Within DD-r²SCAN, antimony replacing hafnium in tetragonal HfSiO4 [I41/amd] (M_tot = 1 μ_B at q = -4, M_tot = 0 μ_B at q = -5) (remark: one charge is never the lowest (negative U); it has rearranged away from the named sites; an unsure charge correction) is found to have a (4-/5-) CTL above the VBM of 7.28 eV and a (4-/5-) CTL below the CBM of 1.31 eV.
Interstitial Pd in TaN [P-62m] was studied in RPBE on r²SCAN geometries (remark: not checked against measurements; may not be converged with the cell's size; it pushes an atom of N off its site), where its Pd defect formation energy (reference: elemental bulk Pd) equals 7.35 eV.
polar orthorhombic (Pca21) Hf0.5Zr0.5O2 with Sr on 3.12% of the cation sites and compensating vacancies on 1.56% of the O sites ((001) film at 0% biaxial strain, one quasi-random Zr16Hf15SrO63 cell, uniform polarization reversal with oxygen crossing the cation planes, through Pbcm) was studied in r²SCAN+rVV10 (remark: not checked against measurements), where its ferroelectric switching barrier equals 148.0 meV per formula unit, its total energy change on polarization reversal with the dopant configuration frozen equals 0.8 meV per formula unit and its spontaneous polarization Ps (half the switched charge along c) equals 65.1 μC/cm2.
the SiH2CH3–H bond-breaking step SiH3CH3* → SiH2CH3* + H* on Si-terminated NbSi2(10-12) with 3.9 N(CH3)2 nm⁻² preadsorbed (in-plane cell area 1.53 nm²) was studied in harmonic transition-state theory on RPBE//rev-vdW-DF2 (remark: an adsorbed state may be short-lived; the layer rearranges into a higher form than its reference, and a lower one may exist; the reactant is unbound in this method, so this means little), where its log10 k_fwd (s⁻¹) at 200 °C equals 2.1, its log10 k_fwd (s⁻¹) at 300 °C equals 3.6 and its log10 k_fwd (s⁻¹) at 400 °C equals 4.6.
Within HSE06 hybrid DFT, V_Si near the HfO2/Si(001) interface (4.6 Å into the Si from interface 2, the lower (001) face of Si against HfO2, at a site bonded to 4 Si) (remark: one site in one model; a nearby site is lower; a lower state of another sort isn't counted; the defect moves or rebonds away from this site; not converged with the cell's size; this method missed its lab check; includes rebonding) is found to have an energy level above the valence band of silicon for a vertical change of charge state from -1 to -2 of 1.26 eV, a structural relaxation energy after vertical charging, q = -1 to q = -2 of 0.28 eV, an energy level above the valence band of silicon for a vertical change of charge state from -2 to -1 of 0.77 eV, a structural relaxation energy after vertical charging, q = -2 to q = -1 of 0.21 eV and a configuration-coordinate difference ΔQ between the -1 and -2 charge states of 4.2 amu^½ Å.
The reaction GaCl2* → GaCl* + Cl* (decomposition of an adsorbed fragment; the group's Cl moves to a surface Al atom that is three or more bonds from its site, and its Ga atom bonds to a surface N atom that is two bonds from its site) at two bonded surface atoms (Al-H and N-GaCl2) on otherwise bare AlN(10-10) surface (in-plane supercell area of 1.23 nm²) was studied in r²SCAN+rVV10 (remark: this method missed its lab check on barriers; the surface rearranged as it relaxed), where its forward activation energy Ea (from the initial state) equals 0.19 eV and its activation barrier for the reverse reaction equals 0.00 eV.
Within r2SCAN meta-GGA, zinc replacing indium in bixbyite In2O3 (C2 In site, charge state +3, 2 unpaired e⁻) (remark: rough, as an atom is too loosely held to be harmonic; sensitive to a small gap between the defect's levels) is found to have a smallest eigenvalue of the on-site force-constant matrix of Zn of 5.7 eV/Å², an intermediate principal value of the onsite force-constant tensor Φii of the zinc atom of 12.8 eV/Å² and an on-site spring constant k_max of zinc in the direction of greatest stiffness of 17.5 eV/Å².
The band of the antisymmetric C-H stretch of CH3 bonded to C (7 modes per cell) at the reacting site after the step Hf(NEtMe)4 → Hf(NEtMe)3* + NEtMe* on clean Ge(100)-p(2×2) with buckled dimers (in-plane cell area of 1.3 nm²) was studied in r²SCAN+rVV10 (remark: the product may have lower forms), where its harmonic frequency ω of the band's lowest-frequency mode equals 3076 1/cm, its harmonic wavenumber of the highest mode in the band equals 3105 1/cm, its harmonic wavenumber ν̃ probed by a surface-normal electric field equals 3086 1/cm and its infrared absorption wavenumber (harmonic approx., in-plane field) equals 3095 1/cm.
Within HSE06 on r²SCAN geometries, an O atom (bonded to 2 Ga and 1 Zn; 3.61 Å from the defect) at interstitial H (charge +1; as a hydroxyl; nearest metals Ga at 2.3 Å, Zn at 2.4 Å, Zn at 2.5 Å, Ga at 2.7 Å and Ga at 2.8 Å) in amorphous Ga-Zn oxide (Ga:Zn = 1:1) (remark: such values missed their lab check; a learned potential made the glass) is found to have a C_Q(¹⁷O) of 4.70 MHz.
Within HSE06 hybrid DFT, a vanadium interstitial adjacent to a substitutional gold atom in Si (charge -1, spin 3/2, about C3v symmetry, nucleus: Si with 4 Si at 2.35 to 2.36 Å, 6.09 Å from the atom with the most spin, mean of 6 alike) (remark: sensitive to the k-mesh; the isotropic part lacks core polarization) is found to have a smallest-magnitude principal value of the ²⁹Si hyperfine tensor of 2.56 MHz, an intermediate-magnitude principal value of the ²⁹Si hyperfine tensor of 2.76 MHz and a ²⁹Si A-tensor eigenvalue of greatest magnitude of 3.67 MHz.
the aqueous cleavage of the Si-O bond of SiH3-OH by acid hydrolysis with H3O⁺ (3 further explicit waters, etchant at 1 mol/L, associative path) was studied in DLPNO-CCSD(T)/CBS//B3LYP-D4 plus ωB97M-V/SMD solvation (remark: this method missed its lab check; in ωB97M-V/SMD it lies below a neighboring minimum, so is no barrier from that side; probably too high, as the hydronium must stay beside the bond), where its free energy of TS1 (Si–O formation with H transfer) relative to the isolated reactants at 25 °C equals 42.1 kJ/mol and its ΔG(separated reactants → TS2) for Si–O bond cleavage with transfer of hydrogen at 25 °C equals 48.0 kJ/mol.
Within HSE06 ΔSCF on r²SCAN geometries, amorphous gallium zinc oxide with an atomic Ga:Zn ratio of 2:1 (pristine) (remark: such values missed their lab check; a learned potential made the glass) is found to have a relative chemical shift of the mean O 1s binding energy with respect to Ga 2p, vs. crystalline β-Ga2O3, averaged over 8 quenched samples of -0.10 eV, a ΔΔE_B(O 1s − Ga 2p), site mean, relative to crystalline β-Ga2O3, minimum of 8 quenched samples of -0.18 eV, a change in the average core-level binding-energy difference O 1s minus Ga 2p from crystalline β-Ga2O3, maximum among 8 quenched samples of -0.06 eV, a 1 × standard deviation of the change in the average binding-energy difference, O 1s minus Ga 2p, over 8 melt-quenched models of 0.04 eV, a sample-averaged shift (8 quenched samples) in the mean O 1s minus Zn 2p binding-energy difference, referenced to crystalline ZnO of -0.02 eV and a sample-minus-crystalline ZnO shift in the mean O 1s − Zn 2p binding-energy difference, min over 8 quenched samples of -0.10 eV.
Within ωB97M-V/SMD//B3LYP-D4 with no outer waters and a literature proton hydration energy, the acid dissociation [Au(C3H4N2)(H2O)]⁺ ⇌ [Au(C3H4N2)(OH)] + H⁺ in water (ligand, in any protonation state: pyrazole) (remark: this method missed its lab check; the method's mean absolute error on like measurements is 4.1 log units) is found to have an acid dissociation constant (pKa) at 25 °C of 2.7 and a ΔrG° at 25 °C of 15.6 kJ/mol.
F transfer from adsorbed SiClF to the Mo/Si-terminated tetragonal MoSi2(110) surface to give SiCl* and F* was studied in rev-vdW-DF2 (remark: not checked against measurements), where its energy of reaction with all species adsorbed separately equals 0.36 eV.
the reaction Ir(CH2CHCHCH2)(Cp)* → Ir(CH2CHCHCH)(Cp)* + H* on Ir(100) was studied in harmonic transition-state theory on optB88-vdW//rev-vdW-DF2 (remark: the same calculation in rev-vdW-DF2 missed its lab check on barriers), where its log10 k_fwd (s⁻¹) at 200 °C equals 0.8, its log10 k_fwd (s⁻¹) at 300 °C equals 3.0, its log10 k_fwd (s⁻¹) at 400 °C equals 4.5, its log10 of the reverse reaction rate per site in s⁻¹ at unit coverages and 300 °C equals -29.5 and its log10 of the fraction of gas-phase collisions with the surface that lead to reaction at 300 °C equals -1.7.
Within HSE06 hybrid DFT, S on O's site in β-Ga2O3 [C2/m] (charge +1, spin 1/2, on the O site with 3 Ga at a mean 1.91 Å, about C1 symmetry, nucleus: Ga with 5 O at 1.92 to 2.12 Å and 1 S at 2.32 Å, 2.32 Å from the atom with the most spin) (remark: this charge is never the stable one; the isotropic part lacks core polarization) is found to have a smallest-magnitude principal value of the ⁶⁹Ga hyperfine tensor of -35.7 MHz, a ⁶⁹Ga principal hyperfine coupling constant (second largest in magnitude) of -36.5 MHz and a largest-magnitude principal value of the ⁶⁹Ga hyperfine tensor of -37.5 MHz.
In on Si's site in Ni2Si [Pnma] (rich limits set by the pure elements or spontaneous vacancies, ignoring other compounds) was studied in PBEsol on r²SCAN geometries (remark: not checked against measurements), where its dissolution energy of In from bulk In (Ni-rich) equals 0.16 eV and its dissolution energy of In from bulk In (Si-rich) equals 2.03 eV.
Within PBE0-D3(BJ)/SMD//B3LYP-D4, the aqueous oxidation of the Si-Si bond of SiH2-SiH2 in the ring SiH2(SiH2)3 (a cluster model of amorphous silicon) by HO2⁻ (with 3 more explicit water molecules and 1 mol dm⁻³ etchant, oxidation in more than one step, not the most favourable route found) (remark: this method missed its lab check) is found to have an overall free-energy barrier ΔG‡ (25 °C, largest climb from the reactants or any earlier minimum) of 32.2 kJ/mol.
The band of the Si-O stretch of OH bonded to Hf and Si (one mode per cell) at the reacting site before the step O-HfI3* + H2S → O-HfI2(SH)* + HI (earlier: HfI4 binds at O-H and loses I as HI) on OH-terminated α-cristobalite SiO2(101) with 4.9 single Si-OH groups per nm² (in-plane cell area of 1.6 nm²) was studied in rev-vdW-DF2 (remark: such values missed their lab check in r2SCAN+rVV10; less sure, as it couples to atoms that were held), where its wave number (harmonic) equals 789 1/cm.
Within DD-PBE0 on HSE06 geometries, a hydrogen interstitial adjacent to yttrium replacing hafnium in monoclinic HfO2 (spin-1/2 center with charge -1 and roughly C1 symmetry) (remark: this charge is never the stable one) is found to have a sum of H atomic spin populations of 0.01 electrons, a sum of Hf atomic spin populations of 0.63 electrons, a sum of O atomic spin populations of 0.35 electrons and a sum of Y atomic spin populations of 0.00 electrons.
The band of the W-O stretch of O bonded to Mo and W (mixed with the Mo-O stretch of O bonded to Mo and W; one mode per cell) at the reacting site after the step MoO2Cl2 → MoO2Cl* + Cl* on uncovered (110) face of tungsten (in-plane cell area of 1.1 nm²) was studied in DFT (PBEsol) (remark: the product may have lower forms), where its mean bond distance of the stretching bonds equals 1.944 Å.
the reaction Pt(CH3)2(CO)2(g) + chd(g) → Pt(s) + C6H6(g) + 2 CO(g) + 2 CH4(g) (chd: 1,3-cyclohexadiene) was studied in rev-vdW-DF2 (remark: this method missed its lab check, putting depositions too far uphill), where its electronic reaction energy ΔEr equals -0.97 eV, its ΔrG at 200 °C, pi = 1 bar for every gas equals -2.85 eV, its ΔrG at 300 °C, pi = 1 bar for every gas equals -3.21 eV and its ΔrG at 400 °C, pi = 1 bar for every gas equals -3.56 eV.
Zr(NEtMe)4 adsorbed on bare TiN(111), ending in Ti (associative (non-dissociative) adsorption at 0.68 nm⁻²) was studied in rev-vdW-DF2 (remark: may include a change of the slab's magnetic state; at best metastable, as a reacted form is lower in r2SCAN+rVV10), where its d_min(N_ads-Ti_surf) equals 2.23 Å.
Within optB88-vdW//rev-vdW-DF2, AlClF2* on Al-terminated Ni2Al3(10-11) (remark: the same calculation in rev-vdW-DF2 missed its lab check on binding energies) is found to have an adsorption Gibbs free energy ΔG_ads(T, p) at T = 200 °C and p = 10 Pa, harmonic approximation of -1.38 eV, an adsorption Gibbs free energy ΔG_ads(T, p) at T = 300 °C and p = 10 Pa, harmonic approximation of -1.12 eV and an adsorption Gibbs free energy ΔG_ads(T, p) at T = 400 °C and p = 10 Pa, harmonic approximation of -0.86 eV.